First-principles data

When the recoil ejection of SiH from the surface of p(2×2)-reconstructed Si(100) slab (initially adsorbate-free, tilted dimers) with H added at a surface density of 1.7 nm⁻² (SiH group with 3 Si–Si bonds to the solid and its Si at 1.38 Å below the outermost atom, launched as a whole with 9.505 eV along the outward normal, 1.18 nm² surface cell, T = 0 K, single trajectory) is calculated with r2SCAN molecular dynamics, the outward normal displacement Δz of SiH at 74.69 fs is 3.50 Å, the outward normal displacement Δz of SiH at 94.27 fs is 4.03 Å, the outward normal displacement Δz of SiH at 114.07 fs is 4.55 Å and the outward normal displacement Δz of SiH at 131.67 fs is 5.01 Å.